Simulation summary

At the PBEsol level, Ta2Ir3Cu3 (P-4m2) (at 15 GPa) shows an a-axis length of 3.709 angstrom, a lattice constant c of 7.691 angstrom, a crystal density of 17.72 g/cm3, an average nearest-neighbor distance of 2.616 angstrom and a mean bond length between the Ta site and its 12 nearest neighbours of 2.655 angstrom.